Computed values

Task: estimate the r²SCAN result for Au2BaSn2 (I4/mmm).
Answer: ΔEf -0.61 eV atom⁻¹

Task: estimate the r²SCAN result for O24P6Ta3Te (R3).
Answer: ΔEf -2.46 eV atom⁻¹

Task: estimate the r²SCAN result for ordered CaIrGe0.5Si0.5 (P4mm).
Answer: ΔEf -0.81 eV atom⁻¹

Q: What does r²SCAN give for Ca3Ni2Zn4 (C2/m)?
A: The ΔEf is -0.21 eV atom⁻¹.

Q: What does r²SCAN give for BPd6Y2 (Fm-3m)?
A: The ΔEf is -0.84 eV atom⁻¹.

Q: What does r²SCAN give for YMnCoP2 (I-4m2)?
A: The ΔEf is -0.95 eV atom⁻¹.

Q: What does r2SCAN+U give for CuF6FeNi (P4_2nm)?
A: The ΔEf is -2.22 eV atom⁻¹.

Task: estimate the r²SCAN result for Ce2GeN5Nb (Cmc2_1).
Answer: ΔEf -1.20 eV atom⁻¹